{"compound": "a Si dangling bond (backed by three O) near the interface of SiO2 on Si(001) (model 4)", "system": "3.8 Å into the amorphous SiO2 from interface 1", "method": "HISS", "remark": "one site in one model; shallow levels aren't counted", "stable charge q for E_V ≤ E_F ≤ E_C of Si [e]": 1}
{"compound": "an O vacancy near the interface of HfO2/SiO2 on Si(001)", "system": "2.6 Å into the amorphous SiO2 from interface 4, the lower (001) face of Si against SiO2, at a site bonded to 2 Si", "method": "DFT (r2SCAN)", "remark": "one site in one model; shallow levels aren't counted; includes a wider rearrangement of the stack", "stable charge q for E_V ≤ E_F ≤ E_C of Si [e]": 0.00}
{"compound": "an O vacancy near the interface of Si4O5N2 on Si(001)", "system": "0.4 Å into the amorphous Si4O5N2 from interface 2, at a site bonded to 2 Si", "method": "DFT (r2SCAN)", "remark": "one site in one model; shallow levels aren't counted", "stable charge q for E_V ≤ E_F ≤ E_C of Si [e]": 0.00}